Calculated properties

compound & space group & system & method & remark & hole conductivity effective mass (directional harmonic mean) [m_0] & strain energy per atom [meV per atom] \\
\hline
Si$_2$GeO$_6$ & C222, #21 & +1.6% axial strain along [100] at fixed cross-section & DFT-PBE & doubtful & 2.886 & 1.946 \\